## O/Al(111) at a coverage of 1.2 atoms/nm², recoil ejection of Al from the surface, kick along the outward normal to Al, 9 Al-Al and 1 Al-O bonds to the surface, 0.76 Å below the highest atom, 0.83 nm² cell at 0 K, one trajectory at 5.224 eV recoil
r2SCAN molecular dynamics results
out-of-plane kinetic energy of the aluminum atom at 75.3 fs: 1.22 eV
out-of-plane kinetic energy of the aluminum atom at 93.3 fs: 0.74 eV
out-of-plane kinetic energy of the aluminum atom at 120.3 fs: 0.43 eV
out-of-plane kinetic energy of the aluminum atom at 150.3 fs: 0.29 eV

## bare AlN(10-10), recoil ejection of Al from the surface, kick 25° from the outward normal at a random open azimuth to the Al atom, which has 3 Al-N bonds to the surface and lies 0.21 Å below the highest atom, 0.93 nm² cell at 0 K, one trajectory after a recoil of 15.51 eV
r2SCAN molecular dynamics results
out-of-plane kinetic energy of the aluminum atom at 55.62 fs: 2.30 eV
out-of-plane kinetic energy of the aluminum atom at 67.84 fs: 1.66 eV
out-of-plane kinetic energy of the aluminum atom at 83.01 fs: 1.22 eV